[LDA] Al5GaAs5P (space group Pm, monoclinic) (remark: doubtful: it includes the strain energy of another functional's geometry): excess enthalpy over a mechanical mixture of Pmm2 GaAl5As6 and Pmm2 GaAl5P6 = 0.809 meV per atom